Q: What does r2SCAN+rVV10 give for ClI₂In (space group Cmcm)?
A: The theoretical band gap is 2.2 eV.